We ran DFT-HSE06 on the (11-20) facet of scandium telluride ScTe in P63/mmc (slab thickness = 8.1 Å) and found that its calculated electronic band gap is 0.0 eV.